First-principles data

Task: estimate the r²SCAN result for SrCaCoN2 in C2/m.
Answer: highest phonon frequency 683 cm-1, highest longitudinal phonon frequency at gamma 682 cm-1, mean phonon frequency 279 cm-1, Debye temperature of the mean phonon frequency 536 K, widest phonon gap 114 cm-1 and zero point energy 51.9 meV/atom

Q: What does r2SCAN+rVV10 give for BaAg2HfSe4 in I222?
A: The highest phonon frequency is 252 cm-1 and the highest longitudinal phonon frequency at gamma is 252 cm-1.

Task: estimate the r²SCAN result for MgSn(AsO4)2 in C2/m.
Answer: highest phonon frequency 1004 cm-1, highest longitudinal phonon frequency at gamma 1004 cm-1, mean phonon frequency 419 cm-1, Debye temperature of the mean phonon frequency 803 K, widest phonon gap 127 cm-1 and zero point energy 77.9 meV/atom

Q: What does r2SCAN+rVV10 give for Sn5Se7 in C2/m (remark: may be too low, without LO-TO splitting)?
A: The highest phonon frequency is 203 cm-1.